Computed values

| Formula | Symmetry | System | Functional | Remark | Result |
|---|---|---|---|---|---|
| β-gallium oxide | - | O vacancy complexed with N at the O position, first O site 3-coordinate by Ga, mean 1.91 Å, second O site 4-coordinate by Ga, mean 2.01 Å, spin-only moments 0 μB (charge +1) and 1 μB (charge 0), charge +1 in a higher-lying local minimum | HSE06 hybrid DFT | one charge is never the lowest (negative U); one vibration describes it poorly; such values missed their lab check | SHR in charge state +1, from the geometry of charge state 0 94; effective phonon frequency ħΩ for charge state +1 in the +1/0 configuration coordinate diagram 17 meV; effective phonon frequency ħΩ for charge state 0 in the +1/0 configuration coordinate diagram 23 meV |
| wurtzite GaN | P63mc | As on N's site next to interstitial N, net spin 0 μB at charge +3 and 1 μB at charge +2 | HISS | it has rearranged away from the named sites; one charge is never the lowest (negative U); one vibration describes it poorly; such values missed their lab check | SHR in charge state +3, from the geometry of charge state +2 63; effective phonon frequency ħΩ for charge state +3 in the +3/+2 configuration coordinate diagram 29 meV; effective phonon frequency ħΩ for charge state +2 in the +3/+2 configuration coordinate diagram 17 meV |
| silicon-I | - | Si self-interstitial complexed with a substitutional Ge impurity, spin magnetic moments of 1 and 0 μB in charge states +1 and 0, respectively, metastable in charge state +1 | DD-r²SCAN | it has rearranged away from the named sites; one charge is never the lowest (negative U); one vibration describes it poorly; such values missed their lab check | SHR in charge state +1, from the geometry of charge state 0 25; effective phonon frequency ħΩ for charge state +1 in the +1/0 configuration coordinate diagram 11 meV; SHR in charge state 0, from the geometry of charge state +1 23; effective phonon frequency ħΩ for charge state 0 in the +1/0 configuration coordinate diagram 14 meV; full width at half maximum of the emission band at 0 K for electron capture at charge +1 0.12 eV |
| corundum (alumina) | - | Te at the O position, spin-polarized, total moment 0 μB at charge state 0 and 1 μB at charge state -1 | DD-r²SCAN | one charge is never the lowest (negative U); one vibration describes it poorly; such values missed their lab check | SHR in charge state 0, from the geometry of charge state -1 92; effective phonon frequency ħΩ for charge state 0 in the 0/-1 configuration coordinate diagram 27 meV; effective phonon frequency ħΩ for charge state -1 in the 0/-1 configuration coordinate diagram 32 meV; emission FWHM at 0 K for hole capture in charge state -1 0.68 eV |